Calculated properties

HSE06 gives gadolinium zirconate (Gd2Zr2O7) (Cc, no. 9) a computed E_gap of 5.63 eV.